Q: What does DFT (PBE) give for monoclinic KB₂H₇ (space group C2, no. 5) (without spin polarization)?
A: The crystal density is 0.94 g/cc and the E_coh per atom is 3.17 eV atom⁻¹.